First-principles data

reactant complex of the gas-phase ligand exchange MoO2(acac)2 + SiH2Cl2 → MoO2(acac)Cl + SiH2ClOC(CH3)(CHC(CH3)(O)), singlet; acac: acetylacetonate by PW6B95-D3(BJ)//ωB97X-D3(BJ) (remark: not checked against measurements) => H(298 K) − ΣH(free reactants, 298 K) -29.0 kJ/mol
reactant complex of the gas-phase abstraction Ir(cod)Cp + H → Ir(cyclo[CH2CH2CHCHCH2CHCHCH])Cp + H2, doublet; cod: 1,5-cyclooctadiene by PW6B95-D3(BJ)//ωB97X-D3(BJ) (remark: not checked against measurements) => H(298 K) − ΣH(free reactants, 298 K) -55.6 kJ/mol